Simulation summary

| Formula | Symmetry | Theory | Result |
|---|---|---|---|
| Ga2Pd2YZn | P-3m1 | r2SCAN | (ρλ)_max (worst transport axis) 18.7 ×10⁻¹⁶ Ω m² |
| Mg2NRh6 | Fm-3m | r2SCAN | absorption cross section per unit volume of a small sphere in water from 400 to 700 nm 19 μm²/μm³; absorption cross section per unit volume of a small sphere in water from 700 to 1350 nm 3.5 μm²/μm³ |
| Br8CaK3Tl3 | R-3m | HSE06 | calculated electronic band gap 4.36 eV |
| AuScZn | Immm | r2SCAN | ħω_p 4.68 eV; √⟨v_F²⟩ 5.98 ×10⁵ m/s; product of resistivity and mean free path 14.2 ×10⁻¹⁶ Ω m²; min. plasma freq. 4.14 eV; Drude plasma energy (maximum over directions) 5.56 eV; ρ × λ (best axis) 10.0 ×10⁻¹⁶ Ω m² |
| Y2InSe | Cmcm | r2SCAN+rVV10 | (ρλ)_max (worst transport axis) 34.9 ×10⁻¹⁶ Ω m² |
| C12H12N2O2S2 | P-1 | r2SCAN+rVV10 shifted to the HSE06 gap | refractive index n (λ → ∞) 1.85; ε_inf 3.41; refractive index at 589 nm 1.91; birefringence in the long-wavelength limit 0.476; Δn(589 nm) 0.561; Abbe number 18 |
| Ba5Br5Ir | C2/m | r2SCAN+rVV10 | 5p orbital population per Ba atom (occupied states) 5.9; mean energy of the filled barium 5p states measured from the valence band edge -14.75 eV; 5d orbital population per Ir atom (occupied states) 8.8; mean energy of the filled iridium 5d states measured from the valence band edge -2.14 eV; 4p orbital population per Br atom (occupied states) 5.8; mean energy of the filled bromine 4p states measured from the valence band edge -5.72 eV |
| CoMnN2 | I-42d | r2SCAN | net magnetic moment μ 0.00 μ_B/atom |
| ordered Rb3AuBr1.5Cl0.5 | C2/m | r2SCAN+rVV10 | DOS effective mass md* of the conduction band 0.84 m_e; conduction band effective density of states Nc at room temperature 1.9e+19 cm^-3; spacing of the two lowest CBs 0.08 eV; mh* 5.1 m_e; valence band DOS mass 10 m_e; NV (300 K) 7.9e+20 cm^-3 |
| ordered SnSe0.5S1.5 | Pm | r2SCAN+SOC | r2SCAN band gap with spin-orbit coupling 1.32 eV |
| cesium beryllium phosphate | Pnma | r2SCAN | valence-band separation Ev1 − Ev2 0.00 eV |
| SiSe2 | P21/c | r2SCAN+rVV10 | ratio of bulk modulus to shear modulus 1.87; P-wave velocity VP 2.77 km/s; transverse sound velocity 1.55 km/s; mean sound velocity vm 1.72 km/s; Debye temperature 172 K; κph,min 0.37 W m-1 K-1 |